Calculated properties

trigonal PbAuAs (P3m1) by DFT (PBEsol) => elastic tensor component C33 70.62 GPa, elastic tensor component C44 20.56 GPa, Poisson's ratio from the Hill-averaged bulk and shear moduli 0.370, vL (polycrystal) 2.901 km s⁻¹, transverse sound velocity vt of the polycrystalline aggregate 1.319 km s⁻¹, Debye temperature (elastic) 154.4 K
trigonal Zr2S3Te (P3m1) by DFT-LDA => elastic tensor component C33 42.90 GPa, elastic tensor component C44 6.80 GPa, Poisson's ratio from the Hill-averaged bulk and shear moduli 0.284
hexagonal SnWS2Se2 (P-6m2) by rVV10 => elastic tensor component C33 50.81 GPa, elastic tensor component C44 2.50 GPa, Poisson's ratio from the Hill-averaged bulk and shear moduli 0.373
Ta2Cr (P4/nmm) by GAM => elastic tensor component C33 274.3 GPa, elastic tensor component C44 84.29 GPa, Poisson's ratio from the Hill-averaged bulk and shear moduli 0.338, vL (polycrystal) 4.646 km s⁻¹, transverse sound velocity vt of the polycrystalline aggregate 2.298 km s⁻¹, Debye temperature (elastic) 304.0 K
rhombohedral Sn2AlNaO6 (R3) by DFT (PBEsol) => elastic tensor component C33 253.5 GPa, elastic tensor component C44 84.68 GPa, maximum zone-centre phonon frequency ω_max of the modelled cell 711.9 1/cm, Poisson's ratio from the Hill-averaged bulk and shear moduli 0.269, vL (polycrystal) 6.842 km s⁻¹, transverse sound velocity vt of the polycrystalline aggregate 3.849 km s⁻¹
rhombohedral VLi3S3Se (R3m) by DFT (PBEsol) => elastic tensor component C33 14.96 GPa, elastic tensor component C44 10.09 GPa, Poisson's ratio from the Hill-averaged bulk and shear moduli 0.295, vL (polycrystal) 3.154 km s⁻¹, transverse sound velocity vt of the polycrystalline aggregate 1.701 km s⁻¹, Debye temperature (elastic) 190.4 K
tetragonal Al5As4Sb (I-4m2) by DFT (PBEsol) => elastic tensor component C33 99.79 GPa, elastic tensor component C44 46.79 GPa, Poisson's ratio from the Hill-averaged bulk and shear moduli 0.272, Vickers hardness (empirical model) 5.518 GPa, vL (polycrystal) 5.515 km s⁻¹, transverse sound velocity vt of the polycrystalline aggregate 3.089 km s⁻¹
trigonal In3P2As (P-3m1) by DFT (PBEsol) => elastic tensor component C33 114.3 GPa, elastic tensor component C44 49.10 GPa, direction-averaged Drude plasma frequency 6.255 eV, unscreened plasma energy in the basal plane 6.251 eV, bare c-axis plasma frequency ωp,c 6.264 eV, direction-averaged resistivity scaling figure of merit (ρ0λ) 10.74 10⁻¹⁶ Ω m²
NbW4MoC6 (P-6m2) by DFT (PBEsol) => elastic tensor component C33 924.9 GPa, elastic tensor component C44 259.0 GPa, Poisson's ratio from the Hill-averaged bulk and shear moduli 0.227, vL (polycrystal) 7.365 km s⁻¹, transverse sound velocity vt of the polycrystalline aggregate 4.379 km s⁻¹, Debye temperature (elastic) 660.9 K
tetragonal Cd2AsCl (I-42d) by HISS => elastic tensor component C33 57.39 GPa, elastic tensor component C44 14.86 GPa, Poisson's ratio from the Hill-averaged bulk and shear moduli 0.375
MgV2Ga4 (I4/mmm) by DFT (PBEsol) => elastic tensor component C33 225.0 GPa, elastic tensor component C44 75.28 GPa, Poisson's ratio from the Hill-averaged bulk and shear moduli 0.305
LaNb2Al4 (I4/mmm) by DFT (PBEsol) => elastic tensor component C33 154.9 GPa, elastic tensor component C44 47.24 GPa, Poisson's ratio from the Hill-averaged bulk and shear moduli 0.273, vL (polycrystal) 5.830 km s⁻¹, transverse sound velocity vt of the polycrystalline aggregate 3.258 km s⁻¹, Debye temperature (elastic) 405.3 K
Nb2Fe (I4/mcm) by DFT (PBEsol) => elastic tensor component C33 308.5 GPa, elastic tensor component C44 53.87 GPa, Poisson's ratio from the Hill-averaged bulk and shear moduli 0.378, vL (polycrystal) 5.721 km s⁻¹, transverse sound velocity vt of the polycrystalline aggregate 2.533 km s⁻¹, Debye temperature (elastic) 343.6 K
Ta3Mo3Al2C4 (P-3m1) by DFT (PBEsol) => elastic tensor component C33 377.8 GPa, elastic tensor component C44 161.1 GPa, Poisson's ratio from the Hill-averaged bulk and shear moduli 0.248, vL (polycrystal) 6.440 km s⁻¹, transverse sound velocity vt of the polycrystalline aggregate 3.727 km s⁻¹, Debye temperature (elastic) 528.9 K
Ba2Sr2Pd (P4/mmm) by DFT (PBEsol) => elastic tensor component C33 36.75 GPa, elastic tensor component C44 9.26 GPa, direction-averaged Drude plasma frequency 2.535 eV, unscreened plasma energy in the basal plane 2.654 eV, bare c-axis plasma frequency ωp,c 2.278 eV, direction-averaged resistivity scaling figure of merit (ρ0λ) 30.44 10⁻¹⁶ Ω m²
tetragonal InSrN (P4/nmm) by DFT-LDA => elastic tensor component C33 175.3 GPa, elastic tensor component C44 48.13 GPa, Poisson's ratio from the Hill-averaged bulk and shear moduli 0.233, vL (polycrystal) 4.746 km s⁻¹, transverse sound velocity vt of the polycrystalline aggregate 2.801 km s⁻¹, Debye temperature (elastic) 342.5 K
trigonal Ga2Pd2ScY (P-3m1) by DFT (PBEsol) => elastic tensor component C33 112.4 GPa, elastic tensor component C44 31.19 GPa, direction-averaged Drude plasma frequency 4.773 eV, unscreened plasma energy in the basal plane 4.450 eV, bare c-axis plasma frequency ωp,c 5.362 eV, direction-averaged resistivity scaling figure of merit (ρ0λ) 12.30 10⁻¹⁶ Ω m²
rhombohedral AlCo3Zr2 (R-3m) by DFT (PBEsol) => elastic tensor component C33 290.3 GPa, elastic tensor component C44 57.72 GPa, Poisson's ratio from the Hill-averaged bulk and shear moduli 0.299, vL (polycrystal) 6.135 km s⁻¹, transverse sound velocity vt of the polycrystalline aggregate 3.283 km s⁻¹, Debye temperature (elastic) 453.9 K
MgRuAs (P4/nmm) by DFT (PBEsol) => elastic tensor component C33 176.4 GPa, elastic tensor component C44 19.47 GPa, direction-averaged Drude plasma frequency 3.871 eV, unscreened plasma energy in the basal plane 4.397 eV, bare c-axis plasma frequency ωp,c 2.507 eV, direction-averaged resistivity scaling figure of merit (ρ0λ) 13.29 10⁻¹⁶ Ω m²
LaAu4 (I4/mmm) by DFT (PBEsol) => elastic tensor component C33 153.4 GPa, elastic tensor component C44 14.29 GPa, Poisson's ratio from the Hill-averaged bulk and shear moduli 0.421, vL (polycrystal) 3.101 km s⁻¹, transverse sound velocity vt of the polycrystalline aggregate 1.148 km s⁻¹, Debye temperature (elastic) 140.8 K
tetragonal PtHfZr (P4/nmm) by HSE06 hybrid DFT => elastic tensor component C33 170.1 GPa, elastic tensor component C44 82.25 GPa, Poisson's ratio from the Hill-averaged bulk and shear moduli 0.316, vL (polycrystal) 4.264 km s⁻¹, transverse sound velocity vt of the polycrystalline aggregate 2.213 km s⁻¹, Debye temperature (elastic) 273.4 K
tetragonal RhRuBa2Ge2 (P-4m2) by r2SCAN meta-GGA (remark: doubtful: it relaxed to a cell whose proportions differ from the given one's by over 8%) => elastic tensor component C33 8.43 GPa, elastic tensor component C44 5.17 GPa, Poisson's ratio from the Hill-averaged bulk and shear moduli 0.205, vL (polycrystal) 2.659 km s⁻¹, transverse sound velocity vt of the polycrystalline aggregate 1.619 km s⁻¹, Debye temperature (elastic) 172.7 K
rhombohedral TlCsI2 (R3m) by DFT (PBEsol) => elastic tensor component C33 21.04 GPa, elastic tensor component C44 10.18 GPa, Poisson's ratio from the Hill-averaged bulk and shear moduli 0.334, vL (polycrystal) 1.978 km s⁻¹, transverse sound velocity vt of the polycrystalline aggregate 0.987 km s⁻¹, Debye temperature (elastic) 91.08 K
Sc4Pt3 (R-3m) by DFT (PBEsol) => elastic tensor component C33 177.6 GPa, elastic tensor component C44 54.08 GPa, Poisson's ratio from the Hill-averaged bulk and shear moduli 0.332, vL (polycrystal) 4.394 km s⁻¹, transverse sound velocity vt of the polycrystalline aggregate 2.206 km s⁻¹, Debye temperature (elastic) 275.9 K